Simulation summary

PBEsol on r2SCAN+rVV10 geometries gives oxygen-deficient Al-doped rutile TiO2 (2 Ti-site Al and 1 O vacancy in 16 f.u.) (lowest arrangement found, (001) film at 0% biaxial strain, space group Fmm2, the ideal rutile cell's axes a ≤ b) (remark: not checked against measurements) a site-averaged aa component of the Al Born effective charge tensor of 3.92 e, an average Al Born charge Z* parallel to b of 3.92 e, a mean Z*cc(Al) of 3.47 e, a site-averaged aa component of the Ti Born effective charge tensor of 5.50 e, an average Ti Born charge Z* parallel to b of 5.50 e and a mean Z*cc(Ti) of 7.12 e.